| Crystal | Space group | Method | Specific heat c_v at 298 K [J/(g K)] |
|---|---|---|---|
| monoclinic barium aluminosilicate (BaAl2Si2O8) | C2/c, No. 15 | r²SCAN | 0.560 |
| orthorhombic Cu2AgPS4 | Pmn21, No. 31 | r²SCAN | 0.450 |
| orthorhombic FeSeS | Pmn21, No. 31 | r²SCAN | 0.388 |
| tetragonal Li3NaGeO4 | I41/a, No. 88 | r²SCAN | 0.917 |
| tetragonal Ba3TiS5 (barium titanium sulfide) | I4/mcm, No. 140 | r²SCAN+rVV10 | 0.334 |
| ferroelectric KDP | - | r²SCAN | 0.801 |
| orthorhombic ordered Mg0.75Hg0.25O | Cmmm, No. 65 | r²SCAN | 0.484 |
| tetragonal iron indium selenide (FeIn2Se4) | I-42m, No. 121 | r²SCAN+rVV10 | 0.277 |
| Ba4SbAsO | I4mm | r²SCAN+rVV10 | 0.221 |
| orthorhombic InMoO4 (indium molybdenum oxide) | Cmmm, No. 65 | r²SCAN+U | 0.413 |
| RbNa3Li12Si4O16 | I4/m | r²SCAN | 1.03 |
| tetragonal Sr4SiP4 | P42/nmc, No. 137 | r²SCAN+rVV10 | 0.411 |